DFT results

cubic SrTiO3 (Pm-3m) | GGA-PBEsol | lowest zone-center optical phonon frequency (negative if imaginary): -70.11 1/cm
AgHF2 (R-3m, no. 166) | PBEsol+D3(BJ) | lowest zone-center optical phonon frequency (negative if imaginary): 112.8 1/cm
Ga7PAs5Sb (R3m) | PET-OMAD-S (machine-learned potential) | lowest zone-center optical phonon frequency (negative if imaginary): 31.38 1/cm
CrHfCN (P4/mmm) | GGA-PBEsol | lowest zone-center optical phonon frequency (negative if imaginary): 147.8 1/cm
Hf3Ge2SiN8 (Pm, no. 6) | PET-OMat-S (machine-learned potential) | lowest zone-center optical phonon frequency (negative if imaginary): -158.6 1/cm
AlIn2GaO6 (R3, no. 146), lattice parameters set to ScIn2GaO6 values | MACE-MPA-0 (machine-learned potential) | lowest zone-center optical phonon frequency (negative if imaginary): 110.3 1/cm
CuAu-I AlGaAs2, ε_biax = +1.5% in the (110) plane | GGA-PBE | lowest zone-center optical phonon frequency (negative if imaginary): 87.48 1/cm
Cd2SeTe (P3m1, no. 156) | PBE+D3 | lowest zone-center optical phonon frequency (negative if imaginary): 24.74 1/cm
cubic SrHfO3 (Pm-3m, no. 221), at p = 4 GPa | rSCAN | lowest zone-center optical phonon frequency (negative if imaginary): 54.66 1/cm
Ba2ZnMoO6 (Fm-3m) | SevenNet-0 (machine-learned potential) | lowest zone-center optical phonon frequency (negative if imaginary): 103.4 1/cm
HfZrSn2O8 (P-4m2, no. 115) | GGA-PBEsol | lowest zone-center optical phonon frequency (negative if imaginary): 38.61 1/cm | direction-averaged optical dielectric constant: 4.200 | orientationally averaged refractive index in the long-wavelength limit: 2.049 | birefringence Δn (ne − no): 0.010
Na2ReMoO6 (R-3, no. 148) | MACE-MPA-0 (machine-learned potential) | lowest zone-center optical phonon frequency (negative if imaginary): 48.31 1/cm
MgCu2 (Fd-3m, no. 227), at p = 5 GPa | SevenNet-l3i5 (machine-learned potential) | lowest zone-center optical phonon frequency (negative if imaginary): 83.78 1/cm
TiGePTe2, sheet, +2% biaxial strain in its plane | GGA-PBEsol | lowest zone-center optical phonon frequency (negative if imaginary): 45.02 1/cm
Zn4SeS3 (P-43m) | GGA-PBEsol | lowest zone-center optical phonon frequency (negative if imaginary): 83.48 1/cm | direction-averaged optical dielectric constant: 6.387 | birefringence Δn (ne − no): 0.000
K2CdF2Br2 (P4/mmm, no. 123) | SevenNet-l3i5+D3(BJ) (machine-learned potential) | lowest zone-center optical phonon frequency (negative if imaginary): 46.66 1/cm